Simulation summary

| formula | symmetry | system | theory | remark | result |
|---|---|---|---|---|---|
| AsF4 | #1 | at 6 GPa | r2SCAN+D3(BJ) | - | volume 11 Å³/atom |
| MoHfZr | #107 | - | DFT-r2SCAN | - | volume 20 Å³/atom |
| Pd2Rb4As3P | #6 | - | DFT-r2SCAN | - | formation energy -0.6 eV/atom |
| PbLi4Sb2 | #166 | - | DD-r2SCANH | - | computed band gap 1.1 eV |
| PtGe2 | #225 | in the PtSn2 lattice | DFT-r2SCAN | without LO-TO splitting | highest zone-center phonon 78 cm-1 |
| GaBaSi | #187 | - | HSE12 | - | computed band gap 0.0 eV |
| Zn2AuLa3 | #123 | - | DFT-r2SCAN | - | lattice constant a 3.781 Å; lattice constant c 11.15 Å; density 7.754 g/cm³; mean distance to the nearest neighbour 3.238 Å |
| Zr3C2Si | #194 | - | DFT-HSE06 | without LO-TO splitting | highest zone-center phonon 624 cm-1 |